Simulation summary

- PtTi2 (#139), (100) surface, 6.3 Å film: MS-PBEl work function 3.51 eV
- PtHfSe3Te (#12), atomically thin sheet, 2 layers: r2SCAN+D3(BJ) work function 4.77 eV
- RhLaP (#109), (110) surface, 4.3 Å film: DFT-HSE06 work function 2.88 eV
- InRh5Ta4 (#123), (110) surface, 6.1 Å film: DFT-PBEsol work function 4.55 eV
- Sc5SbSe5, (100) slab, about 12 Å thick (on the ordered crystal's own axes): DFT-PBEsol work function 3.84 eV
- CuPd2Hf (#139), (100) surface, 5.9 Å film: r2SCAN+SOC work function 4.30 eV
- MgLaSn (I4/mmm), (100) surface, 9.1 Å film: DFT-PBEsol work function 3.41 eV
- MnBaN3, (100) slab, about 8 Å thick (on the ordered crystal's own axes), with Tc for the outermost Mn: DFT-HSE06 work function 3.85 eV